Q: What does r2SCAN give for the (130) facet of ScAsS in No. 63?
A: The surface energy γ is 0.58 J m-2.

Task: estimate the r2SCAN result for LaGe3N5 in No. 33.
Answer: density 5.90 g/cm^3 and cohesive energy 4.94 eV atom⁻¹

Q: What does r²SCAN+rVV10 give for Sc2SbTe3 in No. 99?
A: The net magnetic moment μ is 0.00 μB/atom.

Task: estimate the r2SCAN result for Pd2Ir2Co13B2 in No. 10.
Answer: cell volume per atom 11.4 Å³ per atom

Q: What does r2SCAN give for the (10-14) facet of LaLiSe2 in No. 166?
A: The surface energy γ is 0.39 J m-2.

Q: What does r²SCAN+U give for Fe4SrO7 in No. 163?
A: The net magnetic moment μ is 0.00 μB/atom.

Task: estimate the r2SCAN result for ordered Ba0.4Ca0.6O in No. 164.
Answer: ΔHf -2.97 eV atom⁻¹

Q: What does r²SCAN+rVV10 give for CuLiTe in No. 186?
A: The net magnetic moment μ is 0.00 μB/atom.

Q: What does r2SCAN give for TcSrO3 in No. 36?
A: The cell volume per atom is 12.9 Å³ per atom.

Task: estimate the r2SCAN result for Sr4SiSe2 in No. 62.
Answer: cell volume per atom 32.9 Å³ per atom

Task: estimate the HSE06 result for BaB3C2N in No. 63.
Answer: computed Eg 0.00 eV

Task: estimate the HSE06 result for ReMoLaBaO6 in No. 12.
Answer: ΔHf -2.40 eV atom⁻¹